First-principles data

Within r²SCAN+rVV10, a self-trapped hole polaron in K2ThSeS2 (C2/m) is found to have a trapping energy of 0.43 eV, a level above valence band of 1.34 eV and a distortion energy of 0.91 eV. Within r2SCAN meta-GGA, the (001) face of LaRh2SnGe (P4/nmm) (terminated by a half-occupied layer of La over Rh) is found to have a work function of 2.62 eV. Within r²SCAN+rVV10, InCrSe3 (Cmc21) is found to have a magnetic moment of 0.00 μB per atom. The (001) face of TaNb5 (Cmmm) (terminated by 3 Nb over TaNb2) was studied in r2SCAN meta-GGA, where its work function equals 4.57 eV. A zinc-site vacancy in MgZn2O3 (Imm2) was studied in r²SCAN with HSE06 band edges, where its transition level above valence band (-1/-2) equals 2.21 eV and its transition level below conduction band (-1/-2) equals 1.00 eV. Within r2SCAN meta-GGA, the (01-11) face of EuGe2-type CaSi2 (terminated by Si over Ca) is found to have an outer atoms move out from slab middle (Si) of 0.11 Å. The (001) face of BaTi6O13 (P-1) (terminated by 2 O over Ti and, on the other side, terminated by BaO over 3 O) was studied in r2SCAN meta-GGA, where its mean surface energy equals 1.03 J/m², its filled surface states above valence top equals 0.12 eV and its mean tensile surface stress averaged over directions equals -0.3 N/m. Within HSE06 hybrid DFT, the (10-12) face of BaMg5Bi4 (P-3m1) (terminated by Mg over Mg and Bi, from the bulk band edges) is found to have an electron affinity of 3.18 eV. Within r²SCAN with HSE06 band edges, a zirconium-for-lanthanum substitution in monoclinic La2SiO5 (site 4e at 0.01 0.12 0.23) is found to have an emission width at 300 K (hole capture at charge 0) of 0.57 eV. Within HSE06 hybrid DFT, the (001) surface of Ba3ZnON2 (P4/mmm) (ending in BaO over Ba, from the bulk band edges) (remark: The ionisation energy lies outside the usual range, so it may be wrong) is found to have an electron affinity of 1.16 eV. Within r²SCAN+U, the (100) face of MgFeAlO4 (P4_122) (terminated by a half-occupied layer of Fe over 2 O) is found to have an empty surface states below conduction bottom of 0.15 eV and a tensile surface stress averaged over directions of 0.6 N/m. A bromine-site vacancy in K8At5Br3 (R-3m) (in the growth that favours it most) was studied in r²SCAN+rVV10 with HSE06 band edges (remark: further charges may be stable), where its formation energy with Fermi level at valence band top (charge +1) equals -2.68 eV, its formation energy with Fermi level at valence band top (charge 0) equals 0.28 eV and its formation energy with Fermi level at valence band top (charge -1) equals 4.49 eV. The (101) face of Cu3PSe4 (I-42m) (terminated by a half-occupied layer of Cu over Se and Cu, from the bulk band edges) was studied in HSE06 hybrid DFT, where its electron affinity equals 4.09 eV. Within r²SCAN+U, the (110) face of NiSO4 (Cmcm) (terminated by O over S and 2 O) is found to have a surface energy of 0.92 J/m². The (010) surface of β-SeO2 (Pmc21) (ending in O over SeO, from the bulk band edges) was studied in HSE06 hybrid DFT, where its ionization energy equals 9.40 eV. Within r²SCAN+rVV10 with HSE06 band edges, a nitrogen-for-phosphorus substitution in ordered Sr0.5Ca0.5P (P-62m) (site 4h at 1/3 2/3 0.31, in the growth that favours it most) (remark: further charges may be stable) is found to have a formation energy with Fermi level in mid gap of 2.06 eV. Within r²SCAN+rVV10 with HSE06 band edges, a fluorine-for-selenium substitution in Janus SnSeS (P3m1) (in the growth that favours it most) (remark: further charges may be stable) is found to have a formation energy with Fermi level in mid gap of 0.04 eV. Within PBE0, a zinc-site vacancy next to a magnesium-for-zinc substitution in InGaZnO4 (P2/m) (an ordered alloy) is found to have a binding energy (positive if they attract) (Mg_Zn(0) + v_Zn(-2) → Mg_Zn–v_Zn(-2)) of 0.05 eV. The (001) face of TiGeSi (Fdd2) (terminated by a half-occupied layer of Si over Ti and, on the other side, terminated by a half-occupied layer of Si over Ge) was studied in r2SCAN meta-GGA, where its mean surface energy equals 1.71 J/m² and its mean tensile surface stress averaged over directions equals 0.5 N/m. Within r²SCAN+rVV10 with HSE06 band edges, a chlorine-site vacancy in Rb2CdCl4 (I4/mmm) (site 4e at 0 0 0.16, in the growth that favours it most) is found to have a formation energy with Fermi level in mid gap of -0.13 eV. The (001) face of CaLa2B10O19 (C2) (terminated by a half-occupied layer of O over O and LaBO2) was studied in r2SCAN meta-GGA, where its mean surface energy equals 0.78 J/m², its filled surface states above valence top equals 1.76 eV, its empty surface states below conduction bottom equals 0.62 eV and its mean tensile surface stress averaged over directions equals -0.1 N/m. The (001) face of Y2Al (Pnma) (terminated by Y over Al) was studied in r2SCAN meta-GGA, where its tensile surface stress averaged over directions equals 1.0 N/m. Within r2SCAN meta-GGA, the (11-1) face of Zn2Si2As3P (C2) (terminated by ZnAs over SiAs, from the bulk band edges) is found to have an ionization energy of 5.26 eV. The (102) face of Ba2YFe3O8 (P4/mmm) (terminated by a half-occupied layer of FeO over Ba) was studied in r²SCAN+U, where its moment within spheres of topmost atoms (Fe) equals 3.38 μB.